DFT results

| formula | system | functional | remark | BE(As 3d5/2) relative to E_vac of the surface prior to adsorption (single-line experimental calibration) [eV] |
|---|---|---|---|---|
| clean In0.5Ga0.5As(110) slab | surface As atom (bonded to In, and to 2 O of the adsorbate; 0.5 Å above the adsorbate-free surface's top heavy atom) beside reacted O3 (split into O2 (on As and Ga) and O (on As and Ga)), adsorbate coverage of 0.69 per nm² | PBEsol ΔSCF on r2SCAN+rVV10 geometries | its lab check passed, but had no case like this; the alloy is an ordered stand-in; its calibration, in a metal, may not carry over; other products may be lower | 47.32 |